Computed values

MACE-MPA-0 (machine-learned potential) run on CoY7I12 (#148) finished: C44 = 9.11 GPa, Voigt-Reuss-Hill Poisson ratio ν_VRH = 0.210
PET-MAD-S 1.6 (machine-learned potential) run on Pd3Mg2Sb (#164) finished: C44 = 24.81 GPa, Voigt-Reuss-Hill Poisson ratio ν_VRH = 0.365, longitudinal acoustic velocity (polycrystalline average) = 4.088 km/s, polycrystalline shear wave velocity = 1.883 km/s, Debye temperature from elastic wave velocities = 247.5 K
PBEsol run on VK2Br6 (#225) finished: C44 = 9.56 GPa, maximum spin magnetic moment on a single atom = 1.065 μ_B, Voigt-Reuss-Hill Poisson ratio ν_VRH = 0.328, longitudinal acoustic velocity (polycrystalline average) = 2.486 km/s, polycrystalline shear wave velocity = 1.258 km/s, Debye temperature from elastic wave velocities = 136.4 K
SevenNet-l3i5 (machine-learned potential) run on NbTiO4 (#109) finished: C44 = 73.82 GPa, Voigt-Reuss-Hill Poisson ratio ν_VRH = 0.329, longitudinal acoustic velocity (polycrystalline average) = 7.938 km/s, polycrystalline shear wave velocity = 4.006 km/s, Debye temperature from elastic wave velocities = 591.9 K
PET-OMat-S (machine-learned potential) run on RhCr8 (#139) finished: C44 = 74.97 GPa, Voigt-Reuss-Hill Poisson ratio ν_VRH = 0.320, longitudinal acoustic velocity (polycrystalline average) = 6.350 km/s, polycrystalline shear wave velocity = 3.268 km/s, Debye temperature from elastic wave velocities = 476.5 K
MACE-MPA-0 (machine-learned potential) run on Ga2IrRuLa (#119) finished: C44 = 32.62 GPa, Voigt-Reuss-Hill Poisson ratio ν_VRH = 0.321, longitudinal acoustic velocity (polycrystalline average) = 3.861 km/s, polycrystalline shear wave velocity = 1.984 km/s, Debye temperature from elastic wave velocities = 246.4 K
PET-OMAD-S (machine-learned potential) run on In4PdPt2 (#166) finished: C44 = 45.20 GPa, Voigt-Reuss-Hill Poisson ratio ν_VRH = 0.412
MACE-MPA-0 (machine-learned potential) run on Na2AgAuTe2 (P-6m2) finished: C44 = 4.27 GPa, Voigt-Reuss-Hill Poisson ratio ν_VRH = 0.361, longitudinal acoustic velocity (polycrystalline average) = 2.627 km/s, polycrystalline shear wave velocity = 1.225 km/s, Debye temperature from elastic wave velocities = 135.9 K
PET-OMat-S (machine-learned potential) run on Sn3Ru4Sc (#139) finished: C44 = 75.18 GPa, Voigt-Reuss-Hill Poisson ratio ν_VRH = 0.287, longitudinal acoustic velocity (polycrystalline average) = 5.346 km/s, polycrystalline shear wave velocity = 2.923 km/s, Debye temperature from elastic wave velocities = 380.1 K
PET-OMAD-S (machine-learned potential) run on Sr2Pt4Si3 (I-4m2) finished: C44 = 46.34 GPa, Voigt-Reuss-Hill Poisson ratio ν_VRH = 0.347, longitudinal acoustic velocity (polycrystalline average) = 4.128 km/s, polycrystalline shear wave velocity = 1.997 km/s, Debye temperature from elastic wave velocities = 250.3 K
PET-OMat-S (machine-learned potential) run on CoPdNi2 (R3m) finished: C44 = 66.18 GPa, Voigt-Reuss-Hill Poisson ratio ν_VRH = 0.313, longitudinal acoustic velocity (polycrystalline average) = 5.519 km/s, polycrystalline shear wave velocity = 2.879 km/s, Debye temperature from elastic wave velocities = 417.7 K
PET-OMAD-S (machine-learned potential) run on AlAgZr (#189) finished: C44 = 73.04 GPa, Voigt-Reuss-Hill Poisson ratio ν_VRH = 0.307, longitudinal acoustic velocity (polycrystalline average) = 5.231 km/s, polycrystalline shear wave velocity = 2.761 km/s, Debye temperature from elastic wave velocities = 348.8 K
PET-OMat-S (machine-learned potential) run on Ir3Sc4 (#166) finished: C44 = 55.87 GPa, Voigt-Reuss-Hill Poisson ratio ν_VRH = 0.341, longitudinal acoustic velocity (polycrystalline average) = 4.447 km/s, polycrystalline shear wave velocity = 2.184 km/s, Debye temperature from elastic wave velocities = 274.1 K
SevenNet-0 (machine-learned potential) run on BaSiO3 (R-3m) finished: C44 = 56.02 GPa, Voigt-Reuss-Hill Poisson ratio ν_VRH = 0.264, longitudinal acoustic velocity (polycrystalline average) = 6.109 km/s, polycrystalline shear wave velocity = 3.460 km/s, Debye temperature from elastic wave velocities = 496.8 K
SevenNet-l3i5 (machine-learned potential) run on Co5BSi2 (#140) (remark: doubtful: the cell is unstable against strain in DFT) finished: C44 = 55.42 GPa, Voigt-Reuss-Hill Poisson ratio ν_VRH = 0.335, longitudinal acoustic velocity (polycrystalline average) = 6.734 km/s, polycrystalline shear wave velocity = 3.355 km/s, Debye temperature from elastic wave velocities = 520.4 K
MACE-MPA-0 (machine-learned potential) run on NiPtFe2 (#166) finished: C44 = 61.66 GPa, Voigt-Reuss-Hill Poisson ratio ν_VRH = 0.337, longitudinal acoustic velocity (polycrystalline average) = 4.955 km/s, polycrystalline shear wave velocity = 2.455 km/s, Debye temperature from elastic wave velocities = 348.3 K